DFT results

1. Be2Zn3Se4Te (R3m), -3% biaxial strain in the (11-20) plane: DFT-PBEsol theoretical band-gap energy 1.5 eV